Calculated properties

Ca2Au2PSb (space group P3m1), at 1 GPa / MS2 / density of states within about 0.2 eV of the Fermi energy 0.157 states/eV per atom